DFT results

| crystal | case | theory | remark | electronic contribution to the permittivity along a | clamped-ion permittivity along the b axis | c-axis electronic dielectric constant |
|---|---|---|---|---|---|---|
| perovskite-type SrTiO₃ | (001) film clamped to the lattice of SrMoO3, space group Ima2, pseudocubic axes a ≤ b | GGA-PBEsol | the same calculation in PBEsol on the r2SCAN+rVV10 structure missed its lab check | 5.78 | 5.78 | 6.12 |